Calculated properties

r²SCAN+rVV10 run on slab model of the monoclinic Hf₀.₅Zr₀.₅O₂ (101) surface (P21/c, free-standing, 12 cation layers), bare, with alternating planes of hafnium and zirconium (remark: not checked against measurements) finished: d_1,2 (cation layers numbered from the surface, mean of both surfaces) = 1.250 angstrom, d_2,3 (cation layers numbered from the surface, mean of both surfaces) = 1.950 angstrom, d_3,4 (cation layers numbered from the surface, mean of both surfaces) = 1.619 angstrom, d_4,5 (cation layers numbered from the surface, mean of both surfaces) = 1.712 angstrom, d_5,6 (cation layers numbered from the surface, mean of both surfaces) = 1.671 angstrom, d_6,7 (cation layers numbered from the surface, mean of both surfaces) = 1.694 angstrom
r²SCAN+rVV10 run on slab model of the orthorhombic Pca21 HfO₂ (010) surface (free-standing, 12 cation layers), uncapped clean surfaces, c-axis polar (remark: not checked against measurements) finished: d_1,2 (cation layers numbered from the surface, mean of both surfaces) = 2.250 angstrom, d_2,3 (cation layers numbered from the surface, mean of both surfaces) = 2.691 angstrom, d_3,4 (cation layers numbered from the surface, mean of both surfaces) = 2.321 angstrom, d_4,5 (cation layers numbered from the surface, mean of both surfaces) = 2.688 angstrom, d_5,6 (cation layers numbered from the surface, mean of both surfaces) = 2.327 angstrom, d_6,7 (cation layers numbered from the surface, mean of both surfaces) = 2.687 angstrom
r²SCAN+rVV10 run on vacuum-separated ZrO₂ (112) slab containing 8 cation planes and constructed from the tetragonal structure (space group P42/nmc), hkl for a 3.6 × 3.6 × 5.2 Å cell, ε_biax = +3%, bare (remark: not checked against measurements; it may have no barrier to the lower form; only metastable) finished: d_1,2 (cation layers numbered from the surface, mean of both surfaces) = 1.379 angstrom, d_2,3 (cation layers numbered from the surface, mean of both surfaces) = 1.962 angstrom, d_3,4 (cation layers numbered from the surface, mean of both surfaces) = 1.670 angstrom, d_4,5 (cation layers numbered from the surface, mean of both surfaces) = 1.791 angstrom